r2SCAN meta-GGA predicts that a Ni atom occupying a B lattice site in zinc-blende BP (in the q = +1 charge state) (remark: rough, as its electronic state depends on the k-points) has an on-site force constant of Ni (softest direction) of 14.8 eV/Å², an on-site force constant of Ni (intermediate direction) of 15.1 eV/Å² and an on-site force constant of Ni (stiffest direction) of 26.4 eV/Å².